Calculated properties

We ran PBEsol on Cs$_{3}$H$_{2}$F (space group Cmcm, #63) and found that its volume is 29 Å3/atom. We ran BEEF-vdW on Hf$_{5}$Ru (space group P4/mmm, #123) and found that its density of states N(E) averaged over approximately E$_{F}$ ± 0.2 eV is 1.017 states/eV per atom. When Sr$_{2}$TiBiS$_{6}$ (space group R-3, #148) is calculated with PBEsol, the volume is 24 Å3/atom. When ThSi2-type YSi$_{2}$ (space group I4$_{1}$/amd, #141) is calculated with LDA (VWN), the density of states N(E) averaged over approximately E$_{F}$ ± 0.2 eV is 0.437 states/eV per atom. When NbTiO4 (space group I-4m2, tetragonal) (fixed HfNbO4 cell) is calculated with PBEsol (remark: doubtful: the cells may be in different spin or electronic states, so their differences needn't come from the stated change), the density of states N(E) averaged over approximately E$_{F}$ ± 0.2 eV is 0.682 states/eV per atom. When WOF4 (space group C2/c) (on the lattice of ReOF4) is calculated with r²SCAN+rVV10, the G$_{VRH}$ is 10.17 GPa, the Young's modulus (Voigt–Reuss–Hill average) is 26.57 GPa and the ν$_{VRH}$ is 0.306. When Mg$_{2}$Sc$_{6}$O (space group Fm-3m, #225) (ε$_{biax}$ = -3.6% in the (001) plane, all other strains zero) is calculated with HSE06, the density of states N(E) averaged over approximately E$_{F}$ ± 0.2 eV is 0.680 states/eV per atom, the strain energy E$_{s}$ is 27.52 meV atom⁻¹ and the average in-plane stress (tensile positive) is -6.396 GPa. We ran LDA on PbSrAsBr (space group R3m, #160) and found that its calculated lowest direct band-gap energy E$_{dir}$ is 1.232 eV. When C$_{6}$H$_{22}$N$_{2}$O$_{6}$P$_{2}$ (space group P2$_{1}$/c, #14) is calculated with TASK (remark: doubtful), the hole effective mass (harmonic mean over directions) is 5.491 m_e. We ran PBEsol on Al$_{7}$PSb$_{6}$ (space group I-4m2, #119) and found that its electron effective mass m* is 0.21 m_e. When Sb$_{2}$Ga$_{2}$SSe$_{5}$ (space group P-3m1, #164) is calculated with LAK (remark: doubtful: it includes the strain energy of another functional's geometry), the formation energy is -0.3 eV atom⁻¹. When HgTe (space group P6$_{3}$/mmc, #194) is calculated with optB86b-vdW, the density of states N(E) averaged over approximately E$_{F}$ ± 0.2 eV is 0.585 states/eV per atom. When BaZrTi$_{2}$O$_{7}$ (space group C2, #5) is calculated with optB86b-vdW, the electron effective mass m* is 2.08 m_e. When CdBe$_{2}$ZnS$_{4}$ (space group P3m1, #156) is calculated with LDA, the formation energy is -0.9 eV atom⁻¹. We ran PBEsol on Pd4Ag (space group R-3m) (+2% uniaxial strain along [11-20]) and found that its strain energy E$_{s}$ is 2.829 meV atom⁻¹ and its uniaxial stress σ (positive in tension) is 2.590 GPa. When WCu$_{7}$ (space group I4/mmm, #139) is calculated with MACE-MPA-0 (machine-learned potential), the minimum optical phonon frequency ω$_{min}$ at the Γ point (imaginary modes negative) is 64.65 cm⁻¹. We ran PBEsol+DMFT on V$_{2}$NiAl$_{2}$B$_{2}$ (space group Cmmm, #65) and found that its maximum long-time d-shell magnetic moment in the paramagnetic phase is 0.261 Bohr magnetons, its maximum equal-time d-shell moment is 1.821 Bohr magnetons and its quasi-particle mass in units of the bare band mass is 1.262. When B$_{4}$SbAsP$_{2}$ (space group Pm, #6) (+3% shear deformation between [010] and [001]) is calculated with PBEsol, the strain energy E$_{s}$ is 3.849 meV atom⁻¹ and the shear component of the stress tensor is 3.065 GPa. When TaTi$_{7}$N$_{4}$ (space group P3m1, #156) is calculated with HSE06, the calculated energy band gap is 0.0 eV. We ran r2SCAN on Pb$_{3}$HgSe$_{4}$ (space group P1, #1) and found that its crystal density is 8.085 g cm⁻³, its avg. NN distance r$_{NN}$ is 2.804 Å, its lattice parameter along the a axis is 7.570 Å, its unit-cell parameter b is 8.549 Å, its unit-cell parameter c is 8.696 Å and its mean first-shell distance ⟨R⟩ for the Se site is 3.042 Å. We ran TM on TiZnGa$_{2}$ (space group P4/mmm, #123) and found that its volume is 15 Å3/atom. We ran CHGNet 0.3.0 (machine-learned potential) on Ruddlesden–Popper Sr3V2O7 (space group I4/mmm) (+2.4% uniaxial strain along [100]) and found that its strain energy E$_{s}$ is 2.026 meV atom⁻¹ and its uniaxial stress σ (positive in tension) is 2.005 GPa. When B2 IrAl (pressure: 4 GPa) is calculated with PBEsol (remark: without LO-TO splitting), the highest phonon wavenumber at q = 0 (without LO–TO splitting) is 303 cm⁻¹. When B11 TiAu (space group P4/nmm) is calculated with r2SCAN, the density of states N(E) averaged over approximately E$_{F}$ ± 0.2 eV is 0.504 states/eV per atom and the average v$_{F}$ is 4.433 10⁵ m/s.